Simulation summary

crystal; symmetry; system; functional; remark; result
GaSb; F-43m; in compression along [111], other stresses relaxed; r2SCAN; "not checked against measurements; approximate; only a few wavevectors were tested"; "ideal strength (true stress, limited by phonon instability) 14.1 GPa; compressive engineering strain at first instability 14.9 %"
NbAl3; I4/mmm; D022 structure, in shear on (001) along [110], other stresses relaxed; r2SCAN; "not checked against measurements; approximate; only a few wavevectors were tested"; "ideal strength (true stress, limited by phonon instability) 18.2 GPa; engineering shear strain γ at first instability 20.5 %"
TiO2; I4_1/amd; anatase, shearing (010) planes in the [100] direction, other stresses allowed to relax; r2SCAN; "not checked against measurements; approximate; only a few wavevectors were tested"; "ideal strength (true stress, limited by elastic instability) 9.89 GPa; engineering shear strain γ at first instability 15.1 %"
TaN; P-62m; ε phase, uniaxial tension along [0001], other stresses relaxed; r2SCAN; "not checked against measurements; approximate; only a few wavevectors were tested"; "ideal strength (true stress, limited by phonon instability) 63.3 GPa; tensile ε_eng at instability onset 17.9 %"
IrAl3; P6_3/mmc; Na3As structure, under uniaxial tensile stress along [2-1-10]; r2SCAN; "not checked against measurements; approximate; only a few wavevectors were tested"; "ideal strength (true stress, limited by phonon instability) 6.46 GPa; tensile ε_eng at instability onset 4.2 %"